First-principles data

the reaction MoO2Cl2(g) + H2O(g) → Mo(s) + 3/2 O2(g) + 2 HCl(g) | rev-vdW-DF2 (remark: this method missed its lab check, putting depositions too far uphill) | electronic energy change of the reaction, ΔE 7.78 eV | Δ_rG at 200 °C, p_i = 1 bar for every gas 6.69 eV | Δ_rG at 300 °C, p_i = 1 bar for every gas 6.50 eV | Δ_rG at 400 °C, p_i = 1 bar for every gas 6.32 eV
H2O adsorbate on a clean NiSi(010) substrate, space group Pnma (No. 62, standard setting), b shortest, molecular adsorption, coverage 0.89 nm⁻² | RPBE (remark: the thin slab distorts; the surface is metastable, as it has a lower form) | shortest bond from adsorbate O to surface Si 2.03 Å
gaseous RuCpEt(CO)2, name: dicarbonyl(cyclopentadienyl)(ethyl)ruthenium | ωB97M-V without VV10//ωB97X-D3(BJ) (remark: not checked against measurements) | α_iso (static, electronic) 20.8 Å^3
NH2⁻ formation via the gas-phase ion-pair process Te(NH2) + e → NH2⁻ + Te⁺ + e | B2GP-PLYP-D3(BJ)//ωB97X-D3(BJ) (remark: not checked against measurements) | 0 K thermochemical threshold energy 10.43 eV
C adatom on Co/Si-terminated CoSi(100) at an initial Si adatom coverage of 12.8 nm⁻², surface cell area 1.17 nm² | rev-vdW-DF2 (remark: the surface itself rearranges) | net QTAIM charge on the adsorbate -2.32 e | change in work function due to adsorption 0.05 eV | highest harmonic vibrational frequency of the adsorbate 683 cm^-1
gaseous Hf(NEtMe)3⁺, singlet, rearranged, cation of: tris(ethylmethylamido)hafnium | ωB97X-D3(BJ) | zero-point energy 9.065 eV
Ti (P63/mmc), V substituting for Ti at the I2 intrinsic stacking fault on (0001) | r2SCAN (remark: this method missed its lab check; an electronic state is unsure; this method probably overstates the magnetism) | change in fault energy per 1% of sites, estimated for a dilute random solid solution -13.7 mJ/m²
amorphous InGaZnO4 with 6.9 OH per nm², F atom (bonded to Mo; accepting an H bond from O; one of 4 alike) of intact adsorbed MoF6, coverage 0.86 per nm² | HSE06 ΔSCF on r2SCAN+rVV10 geometries (remark: its lab check passed, but had no case like this; one small patch, and a learned potential made the glass; the surface is metastable, as it has a lower form; at best metastable, as a reacted form is lower; a bond of the surface opens) | F 1s binding energy (referenced to the vacuum level of the adsorbate-free surface, calibrated to one measured line) 689.62 eV
dissociative electron ionisation of an isolated SbCl2I molecule into SbCl2⁺, atomic iodine and 2 outgoing electrons | CCSD(T)//ωB97X-D3(BJ) (remark: not checked against measurements) | 0 K thermochemical threshold energy 10.37 eV
w-AlN:(Ti,C) with Ti substituting 2.08% of cations and C substituting 2.08% of anions, 0 GPa, Al47TiCN47 quasirandom supercell, single configuration | LDA (remark: not checked against measurements) | lattice constant a 3.097 Å | cell parameter c 4.943 Å
Ru(0001) with one fcc-bound H atom per top-layer Ru atom, Si atom (in C6H19N2Si, which has no bond to the surface; bonded to 2 N and 2 C) of reacted SiMe2(NMe2)2 (turned into C6H19N2Si (with H from the slab, with no bond to the surface)), θ = 0.99 nm⁻² | r2SCAN ΔSCF on r2SCAN+rVV10 geometries (remark: its lab check passed, but had no case like this; other products may be lower; the hole is probably overscreened in this small cell; a charge-transfer final state, so the main line may lie higher) | Si 2p3/2 core-electron binding energy (CEBE) from E_F on a scale anchored to one measured line 103.06 eV
SiF3I* → SiF2I* + F* on the Si/Ti-terminated C54-TiSi2(131) surface (lattice parameters a < b < c) | rev-vdW-DF2 (remark: not checked against measurements) | ΔE_r (each adsorbed species calculated separately) -1.93 eV
α-cristobalite SiO2(101) surface with 4.9 single silanols/nm², etch step (*O)2SiF2 + H2S(g) → (*O)SiF2(SH) + *OH (H2S breaking the Si-O back bond; once the site has reacted with 1 HF), 1.63 nm² surface cell | RPBE//r2SCAN+rVV10 (remark: r2SCAN+rVV10 missed its lab check on barriers; a higher saddle may lie on the way) | barrier height ΔE‡ above the adsorbed pre-reaction complex 1.90 eV | TS energy relative to isolated reactants 1.74 eV | energy barrier for the reverse reaction 0.81 eV
theta-Al2O3, Si_{Al} center, lowest-energy configuration for each charge state | HSE06 (remark: not checked against measurements) | lowest principal value of the force dipole tensor at defect charge q = -1, Fermi level at the top of the valence band (positive when it dilates the crystal) -3.6 eV | second-largest principal value of the elastic dipole tensor P_ij at q = -1 with the Fermi level at the valence band edge (positive sign for expansion) 5.7 eV | P_max(q = -1, E_F = E_VBM), largest eigenvalue of the elastic dipole tensor (positive = expansion) 12.2 eV
TiN (100), bare, reaction IMe → C5H8N2* (in which its C bonds to the surface's N; IMe = 1,3-dimethylimidazol-2-ylidene), 10 Pa gas pressure, 1.16 nm² cell | transition-state theory on r2SCAN+rVV10 (remark: this method missed its lab check on sticking probabilities) | log₁₀ of the Arrhenius prefactor for the surface reaction starting from the adsorbed state, in s⁻¹, at 250 °C 12.2 | log10 of the rate constant from the adsorbed state in s⁻¹ at 250 °C 4.3
pristine rutile TiO2(110), etch step CH2F2(g) → CH2F (on 1 O and 1 Ti) + F (on 1 Ti) (CH2F2 breaking its C-F bond), 1.15 nm² surface cell | transition-state theory on HSE06-D3(BJ)//r2SCAN+rVV10 (remark: not checked against measurements; sensitive to the slab's thickness) | log10 of the rate of passing over the activation barrier in s⁻¹ per available site, gas reactant at 1 Torr, 25 °C -16.1 | log10 of the rate of passing over the activation barrier in s⁻¹ per available site, gas reactant at 1 Torr, 250 °C -8.6 | log10 of the rate of passing over the activation barrier in s⁻¹ per available site, gas reactant at 1 Torr, 600 °C -4.4 | log10 of the first-order rate constant in s⁻¹ for reaction of the adsorbed reactant at 25 °C -14.4 | log10 of the first-order rate constant in s⁻¹ for reaction of the adsorbed reactant at 250 °C -2.8 | log10 of the first-order rate constant in s⁻¹ for reaction of the adsorbed reactant at 600 °C 3.5